Computed values

| compound | symmetry | functional | remark | result |
|---|---|---|---|---|
| NiPtIn4 | P4/mmm | DFT-r2SCAN | - | states at Fermi level with spin-orbit coupling 0.40 per eV per atom |
| monoclinic GeSbSc4Te2 | P2/m | DFT-r2SCAN | - | states at Fermi level with spin-orbit coupling 0.32 per eV per atom |
| tetragonal AuPd2Sb | P4/mmm | DFT-r2SCAN | - | states at Fermi level with spin-orbit coupling 0.37 per eV per atom |
| LaPd2Sn3 | Pbcm | DFT-r2SCAN | - | states at Fermi level with spin-orbit coupling 0.38 per eV per atom |
| YAu2Cd | Fm-3m | DFT-r2SCAN | - | states at Fermi level with spin-orbit coupling 0.46 per eV per atom |
| 6H-Ba3Ir2O9Sm | - | DFT-r2SCAN | 4f levels left out | states at Fermi level with spin-orbit coupling 0.32 per eV per atom |
| tetragonal CrHfN | P4/nmm | DFT-r2SCAN | - | states at Fermi level with spin-orbit coupling 0.45 per eV per atom; cohesive energy with spin-orbit coupling 5.97 eV/atom |
| tetragonal AgCa2Cu3Sn4 | P-4m2 | DFT-r2SCAN | - | states at Fermi level with spin-orbit coupling 0.36 per eV per atom |
| orthorhombic FeIrZn | Imm2 | DFT-r2SCAN | - | states at Fermi level with spin-orbit coupling 0.61 per eV per atom; cohesive energy with spin-orbit coupling 4.29 eV/atom |
| cubic Ir2NiS4 | Fd-3m | DFT-r2SCAN | - | states at Fermi level with spin-orbit coupling 0.46 per eV per atom; cohesive energy with spin-orbit coupling 4.64 eV/atom |
| monoclinic Cr5Rh6Sb | C2/m | DFT-r2SCAN | - | states at Fermi level with spin-orbit coupling 0.73 per eV per atom |
| tetragonal Ba2Ga4MgSn3 | P-4m2 | DFT-r2SCAN | - | states at Fermi level with spin-orbit coupling 0.34 per eV per atom |
| hexagonal AuN3Y4 | P6_3/mmc | DFT-r2SCAN | - | states at Fermi level with spin-orbit coupling 0.25 per eV per atom |
| tetragonal CuGa3Ir4Y2 | P-4m2 | DFT-r2SCAN | - | states at Fermi level with spin-orbit coupling 0.39 per eV per atom |
| tetragonal Sb2ScTi3 | I4mm | DFT-r2SCAN | - | states at Fermi level with spin-orbit coupling 0.58 per eV per atom |
| tetragonal Ag6GaSn | P4/mmm | DFT-r2SCAN | - | states at Fermi level with spin-orbit coupling 0.31 per eV per atom |
| orthorhombic PrRh2Sn4 | Pnma | DFT-r2SCAN | - | states at Fermi level with spin-orbit coupling 0.30 per eV per atom |
| monoclinic Ba3GaPt3 | C2/m | DFT-r2SCAN | - | states at Fermi level with spin-orbit coupling 0.43 per eV per atom |
| tetragonal LaMg2Sb2 | I4/mmm | r²SCAN+rVV10 | - | states at Fermi level with spin-orbit coupling 0.33 per eV per atom |
| tetragonal BGa2Ir2Sr | P4/mmm | DFT-r2SCAN | - | states at Fermi level with spin-orbit coupling 0.57 per eV per atom |
| hexagonal LaPd4Sn2Y | P-6m2 | DFT-r2SCAN | - | states at Fermi level with spin-orbit coupling 0.52 per eV per atom |
| monoclinic MgPt6Ru | C2/m | DFT-r2SCAN | - | states at Fermi level with spin-orbit coupling 1.02 per eV per atom; cohesive energy with spin-orbit coupling 5.08 eV/atom |
| tetragonal AsBi3Pd4Sr2 | P-4m2 | DFT-r2SCAN | - | states at Fermi level with spin-orbit coupling 0.46 per eV per atom |
| PdCuAu2 | Fm-3m | DFT-r2SCAN | - | states at Fermi level with spin-orbit coupling 0.30 per eV per atom |